## Au4In4TeSe7 (Pm)
DFT-LDA results
remark: doubtful: it includes the strain energy of another functional's geometry
energy of mixing from AuInTe2 and AuInSe2 in the I-42m structure: 3.045 meV/atom

## Au4In4Te3Se5 (P1)
DFT-LDA results
remark: doubtful: it includes the strain energy of another functional's geometry
energy of mixing from AuInTe2 and AuInSe2 in the I-42m structure: 1.998 meV/atom